First-principles data

[r2SCAN+SOC] Ti6Ta2Mo (P-3): density of states within about 0.2 eV of the Fermi energy = 0.937 states/eV per atom
[rMS-RPBEl] Hf2TaSi2 (100) (P4/mbm), 10.2 Å thick layer: density of states within about 0.2 eV of the Fermi energy = 0.715 states/eV per atom
[r2SCAN+D3(BJ)] MnRuSe2 (P-4m2), 2D sheet, 4-layer slab (remark: doubtful): density of states within about 0.2 eV of the Fermi energy = 0.449 states/eV per atom, spin polarisation near the Fermi level = 19.13 %, largest single-site spin moment (m_max) = 3.401 μB
[PBEsol+SOC] B2 GdCu: density of states within about 0.2 eV of the Fermi energy = 0.893 states/eV per atom, largest single-site spin moment (m_max) = 6.779 μB, largest absolute orbital contribution to an atom's magnetic moment = 0.072 μB
[LDA] LaNiSiN (100) (P4/nmm), 9.5 Å thick layer: density of states within about 0.2 eV of the Fermi energy = 0.522 states/eV per atom
[vdW-DF] PdNiCu4, slab model of the (110) surface, roughly 9 angstroms thick: density of states within about 0.2 eV of the Fermi energy = 0.489 states/eV per atom
[HSE06] NiTe (R3m), (11-20) surface, 15.5 Å film: density of states within about 0.2 eV of the Fermi energy = 0.235 states/eV per atom
[r2SCAN] Sc4RuCu2Ga (10-10) (R-3m), 5.3 Å thick layer: density of states within about 0.2 eV of the Fermi energy = 0.672 states/eV per atom
[LDA] Y5Bi4S (I4/m), (110) surface, 20.4 Å film: density of states within about 0.2 eV of the Fermi energy = 0.299 states/eV per atom
[HISS] In3Sn (100) (I4/mmm), 9.4 Å thick layer (remark: doubtful): density of states within about 0.2 eV of the Fermi energy = 0.492 states/eV per atom
[r2SCAN] PtAuAg2 (R-3m): density of states within about 0.2 eV of the Fermi energy = 0.328 states/eV per atom, ⟨vF⟩ = 10.09 10⁵ m/s
[r2SCAN] InTeS (100) (Cmcm), 7.8 Å thick layer (remark: doubtful): density of states within about 0.2 eV of the Fermi energy = 0.324 states/eV per atom
[r2SCAN] V8Al (I4/mmm): density of states within about 0.2 eV of the Fermi energy = 1.285 states/eV per atom
[HSE06] YZr5In6 (001) (Immm), 6.7 Å thick layer: density of states within about 0.2 eV of the Fermi energy = 0.899 states/eV per atom
[HISS] CoPd2 (C2/m): density of states within about 0.2 eV of the Fermi energy = 0.253 states/eV per atom, spin polarisation near the Fermi level = -26.86 %, largest single-site spin moment (m_max) = 2.504 μB
[HSE06] Ag7Cu2 (10-10) (P-3m1), 9.8 Å thick layer: density of states within about 0.2 eV of the Fermi energy = 0.243 states/eV per atom